At the r2SCAN+rVV10 level, Ba2Ge3Si (P-3m1) shows an enthalpy of formation of -0.58 eV per atom.
At the r2SCAN+rVV10 level, a Cd2TeSe(100) slab (P-4m2) shows a surface formation energy of 0.41 J m⁻².
At the r2SCAN level, a Ni3Sb(111) slab (Pm-3m) shows a molecular H2S adsorption energy (DFT, r2SCAN) of -0.31 eV.
At the HSE06 level, Au2ScInO4 (R-3m) shows a calculated direct band gap of 2.95 eV and a calculated energy gap including spin-orbit interaction of 1.28 eV.
At the r2SCAN level, Sr12GeAs3N4 (Im-3) shows an enthalpy of formation of -0.98 eV per atom.
According to r2SCAN+rVV10, Na7C18(BH4)3 (P3m1) has an enthalpy of formation of -0.17 eV per atom.
According to HSE06, Hf2Ni2AlSb (I-42d) has a calculated bandgap of 0.65 eV.
At the HSE06 level, Be4Se3S (P-43m) shows a calculated direct band gap of 3.43 eV, a theoretical density of 3.88 g/cm³ and a decomposition energy ΔE_d (compound minus competing phases) of 12 meV atom⁻¹.
At the r2SCAN+rVV10 level, Ra2AuI3 (P2_1/m) shows a modulus of rigidity (G) of 10 GPa and a tensile modulus of 27 GPa.
At the r2SCAN+U level, Na2FeAlO4 (C2221) shows a modulus of rigidity (G) of 29 GPa and a tensile modulus of 77 GPa.
At the PBEsol level, Ti8VB18 (P6/mmm) shows a theoretical density of 4.66 g/cm³, a decomposition energy ΔE_d (compound minus competing phases) of 2 meV atom⁻¹ and a density of states at the Fermi level of 0.19 per eV per atom.
At the r2SCAN+rVV10 level, InZr2AsTe2 (P-3m1) shows a calculated bandgap of 0.00 eV.
At the DD-r2SCANH with spin-orbit coupling level, Sb2O3 (Pccn) shows an offset of the lowest direct gap above the band gap computed with DD-r²SCANH of 0.00 eV.
According to r2SCAN, Ag23PbTcSb7O32 (C2) has a calculated bandgap of 0.06 eV.
According to HSE06, TlCl3 (C2/m) has a calculated bandgap of 3.31 eV.
At the r2SCAN level, an Au2In3(10-10) slab (P6_3/mmc) shows a surface formation energy of 0.71 J m⁻².
At the r2SCAN level, RhPd2As6 (P21/c) shows a modulus of rigidity (G) of 64 GPa and a tensile modulus of 164 GPa.
According to PBEsol, Cu3Sb (P2_1/c) has a V/N of 15.9 Å³ per atom.
At the r2SCAN level, a neutral N vacancy in ScTi5N3 (Imma) shows a vacancy-induced change in total magnetic moment of 0.00 μB.
At the r2SCAN+D4 level, 3R-NbS2 shows a V/N of 19.9 Å³ per atom.
According to r2SCAN+rVV10, InBrF2 (Cc) has a magnetic moment of 0.00 μB/atom.
At the r2SCAN level, Ga4Sb2O9 (Pbam) shows a theoretical density of 5.77 g/cm³, a decomposition energy ΔE_d (compound minus competing phases) of -2 meV atom⁻¹ and a cohesive energy (E_coh) of 4.66 eV per atom.
At the PBEsol level, a Ti6N5(131) slab (C2/m) shows a workfunction of 3.01 eV.
According to r2SCAN, CoTeSe (Pbca) (remark: with spin-orbit coupling) has a decomposition energy ΔE_d (compound minus competing phases) of 41 meV atom⁻¹.